Computed values

| Crystal | Symmetry | Functional | Remark | Mean distance from the Hg site to its first shell of neighbours [Å] |
|---|---|---|---|---|
| monoclinic Hg2Pb3S2Te3 | Cm | GGA-PBEsol | doubtful: a label or description may not fit the structure that was computed | 2.920 |
| monoclinic BaHg2BiSb (barium mercury bismuth antimonide) | P2_1/m | r²SCAN | - | 3.172 |